First-principles data

With r²SCAN, we obtain for the (11-20) Ni$_3$Si$_4$ surface [No. 166] (thickness t = 9.0 Å) a workfunction of 4.92 eV. Calculations on the (110) Ru$_2$CoNi$_2$Al$_5$ surface [No. 99] (thickness t = 8.3 Å) with GGA-PBEsol yield a workfunction of 4.90 eV. With r2SCAN-L, we obtain for a sheet of PtTa2S2Se4 [C2/m] (1 layer) (remark: doubtful) a workfunction of 5.14 eV. With BEEF-vdW, we obtain for the (100) TaNbW$_6$ surface [No. 44] (thickness t = 7.9 Å) a workfunction of 4.39 eV. Calculations on a (11-20)-oriented film of TiAgIn (t ≈ 9 Å, outermost Ag atoms replaced with Hg) with r²SCAN yield a workfunction of 4.38 eV. With PBEsol+SOC, we obtain for the (010) surface of WCrO4 [Cmmm] (6.7 Å film) (remark: not the ground state) a workfunction of 5.13 eV. Calculations on the (110) surface of Ta3Mo3C4 [P4mm] (6.6 Å film) with SG4 yield a workfunction of 3.94 eV. Calculations on a (110)-oriented film of VFeGa (thickness ≈ 10 Å) with vdW-DF2 yield a workfunction of 4.86 eV. Calculations on a (10-10)-oriented film of Ca$_3$RhIn$_3$Ge$_2$ (thickness ≈ 13 Å, indices referred to the ordered cell, Ba substituted for the outermost Ca) with GGA-PBEsol yield a workfunction of 2.35 eV. Calculations on the (10-10) Au$_2$Cu$_3$InSn$_6$ surface [No. 164] (thickness t = 7.4 Å) with HSE yield a workfunction of 4.46 eV. With GGA-PBEsol, we obtain for the (100) Rh$_3$Ga surface [No. 139] (thickness t = 3.8 Å) a workfunction of 4.97 eV. Calculations on the (110) RhNi$_4$ surface [No. 87] (thickness t = 4.0 Å) with GGA-PBEsol yield a workfunction of 4.60 eV.